Calculated properties

[r2SCAN with HSE06 band edges] Fr1 O8 Sc1 Se2 in P-3, Cl substituting for O (Cl_O), 2d site at (1/3, 2/3, 0.13): unpaired electron count at charge +1 = 0.00, unpaired electron count at charge 0 = 1, unpaired electron count at charge -1 = 0.00
[r2SCAN with HSE06 band edges] In1 O3 Sc1 in R-3, Sn substituting for In (Sn_In): unpaired electron count at charge +1 = 0.00, unpaired electron count at charge 0 = 1, unpaired electron count at charge -1 = 0.00
[r2SCAN with HSE06 band edges] K1 La1 Na1 Nb1 O5 in P4/nmm, Mg substituting for La (Mg_La) (remark: further charges may be stable): unpaired electron count at charge +1 = 0.00, unpaired electron count at charge 0 = 1, unpaired electron count at charge -1 = 0.00
[r2SCAN+rVV10 with HSE06 band edges] Ag1 Ga1 Mg2 Te4 in I-42m, Li substituting for Mg (Li_Mg) (remark: further charges may be stable): unpaired electron count at charge 0 = 1, unpaired electron count at charge -1 = 0.00
[r2SCAN with HSE06 band edges] sarabauite CaSb₁₀O₁₀S₆, O-on-S antisite (O_S), Wyckoff site 8f, x = 0.17, y = 0.07, z = 0.31 (remark: further charges may be stable; The perfect crystal gains by a distortion that a defect or a carrier set off in another calculation, so it is probably unstable at 0 K, and these numbers are for the undistorted form): unpaired electron count at charge +1 = 1, unpaired electron count at charge 0 = 0.00
[r2SCAN with HSE06 band edges] N3 Sr2 V1 in C2/c, C substituting for N (C_N), at (0, 0.55, 0.25) on a 4e lattice site (remark: further charges may be stable): unpaired electron count at charge +1 = 2, unpaired electron count at charge 0 = 1, unpaired electron count at charge -1 = 0.00
[r2SCAN with HSE06 band edges] Ag2 Ga1 In1 S4 in I-4, S monovacancy (V_S): unpaired electron count at charge +2 = 0.00, unpaired electron count at charge 0 = 0.00, unpaired electron count at charge -1 = 1
[r2SCAN with HSE06 band edges] Cd1 F6 Sn1 in R-3, Li substituting for Cd (Li_Cd) (remark: further charges may be stable): unpaired electron count at charge 0 = 1, unpaired electron count at charge -1 = 0.00